## reaction of 1,3-cyclohexadiene (chd*) to cyclo[CH2CHCHCHCHCH]* + H* on CH3-covered Ru(0001) with 5.9 CH3 per nm², 1.02 nm² cell, chd: 1,3-cyclohexadiene
optB88-vdW//rev-vdW-DF2 results
remark: the same calculation in rev-vdW-DF2 missed its lab check on clean surfaces' barriers; any barrier to entering the layer is left out
transition-state energy relative to the gas-phase reactant: -0.99 eV

## reaction Ni(tmeda)Cl2* → Ni(CH3N(CH2)CH2CH2N(CH3)CH3)Cl2* + H* on Al/Ni-terminated NiAl(110) precovered with 7.3 CH3 per nm², 1.64 nm² cell, tmeda: tetramethylethylenediamine
rev-vdW-DF2 results
remark: this method missed its lab check on clean surfaces' barriers; any barrier to entering the layer is left out; further bonds break past the saddle
transition-state energy relative to the gas-phase reactant: 0.17 eV